Simulation summary

formula  case  method  remark  mean energy of the lowest minority-spin V d level in the conduction band above the valence band edge [eV]  bottom of the lowest V d level in the minority-spin channel of the conduction band, relative to the valence band maximum [eV]  top of the lowest vanadium d level, minority spin, in the conduction band, above the valence band edge [eV]  percent occupancy of the lowest minority-spin V d resonant level in the conduction band [%]  V contribution to the lowest V d level in the conduction band, minority-spin channel [%]
HfS2 (P-3m1) with 4.17% of the Hf sites occupied by V (6.2×10²⁰ cm⁻³)  ordered uncharged dopants in a bulk layered crystal, r2SCAN+rVV10-optimized lattice of the undoped material, spin-orbit effects ignored  LAK on r2SCAN+rVV10 geometries  not checked against measurements  1.77  1.37  2.17  0.0  52